Computed values

formula	symmetry	theory	remark	calculated electronic band gap [eV]
Pr15InI16O80	C2	HSE06 hybrid DFT	4f levels left out	3.13
tetragonal KO4PrTi	P-421m	HSE06 hybrid DFT	4f levels left out	4.20
Cs3Zn2F7	I4/mmm	HSE06 hybrid DFT	-	6.67
triclinic As4Cd7CrP12Si8	P1	r2SCANh	-	1.49
monoclinic Ag2O2Pb	C2/c	r2SCAN+rVV10	-	1.43
tetragonal Mn31N32Ni	I4/mmm	r2SCAN meta-GGA	-	0.00
KLaSi(CN2)4	P21212	DD-r2SCANH with spin-orbit coupling	-	6.85
orthorhombic EuMgPd	Pnma	r2SCAN meta-GGA	-	0.00